HSE gives a (10-10) film of Rb2AgRhCl6 (about 12 Å thick (on the ordered crystal's own axes), with Cs for the outermost Rb) a calculated band gap of 3.0 eV.
HSEsol predicts that La3Ag4Sn2Ge2 in C2/m has a calculated band gap of 0.0 eV.
HSE gives a (1 0 0)-oriented BaMg2AuSi surface in I4mm (6.8 Å film) a calculated band gap of 0.0 eV.
GGA-PBEsol gives a (10-10)-oriented Y3AuZn2 surface in P-3m1 (13.0 Å film) a calculated band gap of 0.0 eV.
GGA-PBEsol predicts that a (1 0 0)-oriented IrRh2Zn surface in I4/mmm (3.8 Å film) has a calculated band gap of 0.0 eV.
HSE predicts that the (11-20) surface of CaYPd4Al2 in P-6m2 (10.8 Å film) has a calculated band gap of 0.0 eV.
SCAN0 gives TlIn3ZrTe4 in P-1 a calculated band gap of 1.2 eV.
HSE gives ZrNbO4F in C2/m a calculated band gap of 5.5 eV.
DFT-LDA gives V5Al in Cmmm a calculated band gap of 0.0 eV.
r2SCAN+SOC gives In6HgTe4 in P-1 a calculated band gap of 0.0 eV.
HSE12s gives RbAmO2F2 in R-3m (remark: doubtful) a calculated band gap of 3.9 eV.
HSE predicts that a (100)-oriented film of Tl2HSBr (about 12 Å thick (on the ordered crystal's own axes)) has a calculated band gap of 2.6 eV.
GGA-PBEsol gives a (001)-oriented film of Pt2NiCu3 (about 11 Å thick (on the ordered crystal's own axes), with Ru for the outermost Cu) a calculated band gap of 0.0 eV.
r2SCAN+D3(BJ) predicts that Ag2SiSe3 in Cm (remark: doubtful: the gap is so narrow that the bands may be crossed or inverted) has a calculated band gap of 0.1 eV.
BLYP gives Mg3RhAg2 in P-3m1 a calculated band gap of 0.0 eV.
r²SCAN gives a (0 1 0)-oriented YInSe3 surface in P2_1/m (6.2 Å film) a calculated band gap of 1.8 eV.
HSE12 gives a (100)-oriented film of Ag5Al3 (about 9 Å thick ({103} on the underlying tetragonal axes)) a calculated band gap of 0.0 eV.
HSE predicts that Pd3AuBi6Sb2 in R-3 has a calculated band gap of 0.0 eV.
DFT-LDA predicts that a (11-20)-oriented SrYPt2P2 surface in P-3m1 (4.1 Å film) has a calculated band gap of 0.0 eV.
r²SCAN predicts that the (11-20) surface of Sc2ZrN2 in R-3m (8.0 Å film) has a calculated band gap of 0.0 eV.
HSE predicts that ordered NbMnNiAl0.25Ga0.75 in P-43m has a calculated band gap of 0.0 eV.
HSE gives the (10-11) surface of Mo2Al in P-3m1 (6.6 Å film) a calculated band gap of 0.0 eV.
HSE predicts that a (1 1 0)-oriented Zn2OSe surface in I-42d (3.6 Å film) has a calculated band gap of 3.8 eV.
DFT-LDA predicts that Mg12Ag2AlGa in Cmmm has a calculated band gap of 0.0 eV.